DFT results

crystal  space group  case  theory  result
Al3CuRu  I4mm  (110)-oriented surface, 4.4 Å thin film  PBEsol  γ_surf 1.5 J/m2
Hf6Sn2Zn  -  slab cut parallel to the (10-10) plane, approximately 13 Å thick, indexed in the ordered unit cell, with Pb on the outermost Sn sites  vdW-DF3-opt2  work function Φ 4.3 eV
AgCl6CsSn  P312  (11-20)-oriented surface, 13.6 Å thin film  HSE06  calculated bandgap energy 3.1 eV
Cl6KRb2Rh  P-3m1  Rh_{i}^{×}, 30-atom cell, chemical potentials of the pure elements  PET-OMat-S (machine-learned potential)  E_f 2.3 eV